First-principles data

With r2SCAN meta-GGA, we obtain for a neutral nickel vacancy defect (VNi) in Zr3Ni2S6 (#146) a total magnetic moment difference (cell with one vacancy minus perfect cell) of 0.00 Bohr magnetons.